DFT results

## CsOs2O6 [Fd-3m], neutral Cs vacancy, 36-atom cell
DFT-PBEsol results
mean outward relaxation of the nearest neighbours around the defect: 0.050 Å
maximum change in position of a host atom: 0.175 Å

## tetragonal ThSbSe [P4/nmm], neutral Sb-site vacancy, 24-atom supercell
DFT (r2SCAN) results
mean outward relaxation of the nearest neighbours around the defect: -0.082 Å
maximum change in position of a host atom: 0.201 Å

## C1b PtMnSb, neutral Mn-site vacancy, 24-atom supercell
DFT-PBEsol results
mean outward relaxation of the nearest neighbours around the defect: 0.074 Å
maximum change in position of a host atom: 0.074 Å

## trigonal Mo2Nb2TiN5 [P3m1], neutral Nb-site vacancy (site 2 of 2), 40-atom supercell
DFT-PBE results
mean outward relaxation of the nearest neighbours around the defect: 0.068 Å
maximum change in position of a host atom: 0.089 Å